formula & symmetry & system & functional & remark & result \\
\hline
P42/nmc-phase Hf$_{0.5}$Zr$_{0.5}$O$_{2}$ whose cation sites are 6.25% Al and whose O sites are 1.56% vacant, the vacancies compensating the dopant & - & clamped to the polar phase's (001) plane at 0% biaxial strain, in its own lowest orientation, one quasi-random Hf15Zr15Al2O63 cell & PBEsol & not checked against measurements; the tetragonal cell is distorted, and is tetragonal only on average & shortest edge of the pseudocubic cell 5.014 Å; middle edge of the pseudocubic cell 5.072 Å; longest edge of the pseudocubic cell 5.230 Å \\
reaction Ir(acac)3(g) + 57/2 O3(g) → Ir(s) + 9 CO2(g) + 6 CO(g) + 57/2 O2(g) + 21/2 H2O(g) & - & acac: acetylacetonate & r2SCAN+rVV10//rev-vdW-DF2 & this method missed its lab check, putting depositions too far uphill & electronic reaction energy -102.21 eV; reaction free energy with each gas at 1 bar (200 °C) -119.80 eV; reaction free energy with each gas at 1 bar (300 °C) -123.44 eV; reaction free energy with each gas at 1 bar (400 °C) -127.01 eV \\
the reaction Al(CH3CH(CH2)CH3)2Br* → Al(CH3CH(CH2)CH3)2* + Br* on Al/Sc-terminated Al3Sc(111) & - & - & harmonic transition-state theory on rev-vdW-DF2 & this method missed its lab check on barriers; no saddle, as the path falls straight to the products & log10 of the forward rate constant in s⁻¹ (200 °C) 12.7; log10 of the forward rate constant in s⁻¹ (300 °C) 12.7; log10 of the forward rate constant in s⁻¹ (400 °C) 12.7; log10 of the backward rate constant in s⁻¹ (300 °C, per site at unit coverages) 10.8; log10 of the reaction probability per collision from the gas (300 °C) 0.0 \\
monoclinic ZrO$_{2}$($\bar{1}$11) hydroxylated to 4.5 bridged OH groups/nm² & - & surface Zr atom (bonded to 6 O, and to O of the adsorbate; 1.3 Å below the adsorbate-free surface's top heavy atom) beside reacted H2O2 (split into HO2 (on Zr) and H (on O)), coverage 0.75 per nm² & r2SCAN on r2SCAN+rVV10 geometries & other products may be lower & Bader charge of Zr (ground state) 2.67 e; Bader charge of Zr (with the core hole, counting its charge) 2.70 e \\
gaseous RuCp(SiH3)(CO)2 & - & name: dicarbonyl(cyclopentadienyl)(silyl)ruthenium & ωB97M-V//ωB97X-D3(BJ) & not checked against measurements & vertical ionization energy 8.38 eV; adiabatic ionization energy 7.78 eV; adiabatic electron affinity 0.23 eV; anion vertical detachment energy 1.37 eV \\
reaction W(OH)$_{2}$(g) + e⁻ → W(OH)⁺(g) + OH(g) + 2e⁻ & - & - & CCSD(T)//ωB97X-D3(BJ) & not checked against measurements; a ground state's spin is unsure & thermochemical threshold energy at 0 K 12.78 eV \\
H/Al$_{3}$Ta(110) adlayer system with atomic H on the Al termination & - & 1.4 nm² cell & optB88-vdW//rev-vdW-DF2 & not checked against measurements; the surface itself rearranges & mean formation energy per adsorbate (15.1 per nm², against H2(g)) -0.12 eV; mean formation energy per adsorbate (17.2 per nm², against H2(g)) -0.11 eV; mean formation energy per adsorbate (23.7 per nm², against H2(g)) -0.03 eV \\
rock-salt magnesium oxide & - & point defect $\mathrm{Sn_{Mg}}$, charge 0 & r2SCAN & such values missed their lab check & initial-state O 1s binding-energy shift from the perfect crystal (mean over 6 atoms 2.3 Å from the defect's centre) 0.00 eV \\
the gas-phase dissociative electron attachment e⁻ + HfCl2Br2 → HfCl2Br⁻ + Br & - & - & B2GP-PLYP-D3(BJ)//ωB97X-D3(BJ) & not checked against measurements & thermochemical threshold energy at 0 K 3.27 eV \\
the gas-phase dissociative electron attachment e⁻ + CBr2I2 → CBr2I⁻ + I & - & - & B2GP-PLYP-D3(BJ)//ωB97X-D3(BJ) & not checked against measurements & thermochemical threshold energy at 0 K -0.62 eV \\
amorphous indium-gallium oxide (3:1 In:Ga) & - & Ga atom (bonded to 4 O; 1.90 Å from the defect) at an O vacancy (charge 0; the missing O was bonded to 1 In and 2 Ga; nearest metals Ga at 1.6 Å, Ga at 1.9 Å, In at 2.0 Å, Ga at 3.2 Å and In at 3.2 Å) & r2SCAN & not checked against measurements; a learned potential made the glass; with the core hole its sign may differ & initial-state Ga 1s binding-energy shift (relative to its element's mean in the defect-free film) 0.71 eV; initial-state Ga 1s binding-energy shift (relative to the same atom without the defect) 0.39 eV \\
ferroelectric t-PbTiO$_{3}$(001) (P4mm) between (001)-oriented platinum plates with no voltage across them & - & 17 cation planes thick, ending in TiO2, fcc Pt strained to fit the film, abrupt single-domain model, with Hf in place of all the outermost cations at its top interface, polarized toward the top interface, planes counted from the interface that the polarization points away from & r2SCAN+rVV10 & not checked against measurements & out-of-plane polar cation-anion offset in cation plane 1 0.33 Å; out-of-plane polar cation-anion offset in cation plane 2 0.52 Å; out-of-plane polar cation-anion offset in cation plane 3 0.38 Å; out-of-plane polar cation-anion offset in cation plane 4 0.54 Å; out-of-plane polar cation-anion offset in cation plane 5 0.38 Å; out-of-plane polar cation-anion offset in cation plane 6 0.54 Å \\
cubic gallium arsenide & - & vacancy on the As sublattice, charge +1, no free-carrier scattering & HSE06 (partly with r2SCAN force constants) + T-matrix and Boltzmann transport & the same calculation in r2SCAN missed its lab check on dopants that give free carriers; the defect's scattering is probably a little low; a lower structure may have been missed; this charge state may not be the stable one & lattice thermal conductivity at 300 K (1e17 defects/cm³) 46.0 W/(m K); lattice thermal conductivity at 300 K (1e18 defects/cm³) 44.2 W/(m K); lattice thermal conductivity at 300 K (1e19 defects/cm³) 34.7 W/(m K); lattice thermal conductivity at 300 K (1e20 defects/cm³) 16.8 W/(m K); lattice thermal conductivity at 300 K (1e21 defects/cm³) 5.80 W/(m K) \\
amorphous InGaZnO$_{4}$ with a low mass density of 4.75 g cm⁻³ & - & O atom (bonded to 2 In, 1 Ga and 1 Zn; 3.20 Å from the defect) at an O vacancy (charge +2; the missing O was bonded to 2 In and 1 Ga; nearest metals Ga at 1.7 Å, In at 2.5 Å, In at 2.7 Å, Zn at 3.1 Å and In at 3.4 Å) & LAK on r2SCAN geometries & such values missed their lab check; a learned potential made the glass & quadrupole coupling C_Q of ¹⁷O -1.83 MHz \\
amorphous In-Ga-Zn oxide (In:Ga:Zn = 3:1:2) & - & O atom (bonded to 3 In; 3.98 Å from the defect) at interstitial H (charge -1; as a hydroxyl; nearest metals In at 2.7 Å, In at 2.8 Å, In at 2.8 Å, Ga at 2.9 Å and Zn at 3.3 Å) & r2SCAN & not checked against measurements; a learned potential made the glass; it may ionize in a larger cell; metals trap two of the electrons, and in HSE06 such forms are almost never as stable as charge +1; without the cell's charged background, about 0.2 eV higher per unit of positive charge; with the core hole its sign may differ & initial-state O 1s binding-energy shift (relative to its element's mean in the defect-free film) -0.17 eV; initial-state O 1s binding-energy shift (relative to the same atom without the defect) -0.09 eV \\
near-interface oxygen vacancy in a-Al$_{2}$O$_{3}$/a-In$_{3}$GaZn$_{2}$O$_{8}$ & - & 5.4 Å into the amorphous In3GaZn2O8 from interface 1, at a site bonded to 3 In + 1 Zn & r2SCAN & one site in one model; a nearby site is lower; a lower state of another sort isn't counted; not converged with the cell's size; a charge may be bound only by the small cell; a lower structure may be missing; the same calculation in HSE06 missed its lab check & effective correlation energy U (charge +1) 0.03 eV \\
P21/c ZrO$_{2}$ with 6.25% of the cations replaced by Y and 6.25% by Ta & - & stress-free, one quasi-random Zr28Y2Ta2O64 cell & r2SCAN+rVV10 & - & mean static permittivity (at fixed strain) 20.2; lowest principal static permittivity (at fixed strain) 16.3; middle principal static permittivity (at fixed strain) 21.3; highest principal static permittivity (at fixed strain) 22.9 \\
Al(N(CH$_{3}$)$_{2}$)Cl on the Al/Co-terminated CoAl(110) surface & - & - & rev-vdW-DF2 & - & shortest bond from adsorbate Al to surface Co 2.45 Å; shortest bond from adsorbate Al to surface Al 2.66 Å; shortest bond from adsorbate N to surface Al 2.07 Å; Al-N bond length within the adsorbate 1.93 Å; C-N bond length within the adsorbate 1.48 Å; Al-Cl bond length within the adsorbate 2.14 Å \\
T-phase (P42/nmc) Hf$_{0.5}$Zr$_{0.5}$O$_{2}$ (101) film with 5 layers of metal ions and vacuum on both sides & - & indexed on a 3.6 × 3.6 × 5.2 Å cell, Hf and Zr in alternate planes, with 3 H2O taken up on each face per 45 Å² cell & r2SCAN+rVV10 & not checked against measurements; it may have no barrier to the lower form; sensitive to the arrangement of H; only metastable & effective coordination number in cation layer 1 (counted from the face with the higher vacuum level) 5.9; effective coordination number in cation layer 2 (counted from the face with the higher vacuum level) 6.2; effective coordination number in cation layer 3 (counted from the face with the higher vacuum level) 6.4; effective coordination number in cation layer 4 (counted from the face with the higher vacuum level) 6.3; effective coordination number in cation layer 5 (counted from the face with the higher vacuum level) 5.9 \\
one B atom on free-standing monolayer h-BN with a divacancy & - & - & RPBE-D3(0) on r2SCAN+rVV10 geometries & r2SCAN+rVV10 missed the one such barrier measured; only between two bound sites, not for getting free; leaving the opening costs more; changing places with one of the sheet's atoms may be far easier; partly strain, at r2SCAN+rVV10's lattice constant & barrier to pass through the sheet from where it lands 0.00 eV \\
isolated O⁰–Sn⁰ atom pair & - & lowest electronic state found, head-on collision, by centre-of-mass energy & scalar-relativistic Hartree-Fock & not checked against measurements & distance of closest approach (at 1 eV) 1.519 Å; distance of closest approach (at 3 eV) 1.459 Å; distance of closest approach (at 10 eV) 1.332 Å; distance of closest approach (at 30 eV) 1.162 Å; distance of closest approach (at 100 eV) 0.912 Å; distance of closest approach (at 300 eV) 0.681 Å \\
amorphous In-Ga oxide (In:Ga = 1:1) & - & Ga atom (bonded to 5 O; to 4 O without the defect; 3.46 Å from the defect) at an O vacancy (charge +2; the missing O was bonded to 3 In; nearest metals In at 1.9 Å, In at 2.3 Å, In at 2.4 Å, In at 3.1 Å and Ga at 3.2 Å) & r2SCAN & not checked against measurements; a learned potential made the glass; without the cell's charged background, about 0.2 eV higher per unit of positive charge; with the core hole its sign may differ & initial-state Ga 1s binding-energy shift (relative to its element's mean in the defect-free film) 0.05 eV; initial-state Ga 1s binding-energy shift (relative to the same atom without the defect) -0.14 eV \\
organosilicate glass (SiCOH) with two methyl groups to three Si (modelled as Si27C18O45H54) & - & reaction Si-CH3 + HCl → Si-Cl + CH4 of one molecule with one Si-CH3 bond, at one 1.83 Å bond picked for a low transition state, with the attacked Si bonded to 3 O and 1 C, and the leaving C to 3 H and 1 Si at angles of 111°, 111° and 111° to the bond & PBE0-D3(BJ) on r2SCAN+rVV10 geometries & not checked against measurements; the glass is a bond-switching model & energy of the molecule beside the bond before it reacts (relative to the free gas and the empty glass) -0.19 eV \\
α-Al2O3 & R-3c & interstitial Pd & DD-RSH-CAM & - & distance from the Pd atom to its nearest neighbour, O (charge +2) 2.07 Å; distance from the Pd atom to its nearest neighbour, O (charge +1) 2.07 Å; distance from the Pd atom to its nearest neighbour, O (charge 0) 2.04 Å; distance from the Pd atom to its nearest neighbour, Al (charge -2) 2.18 Å \\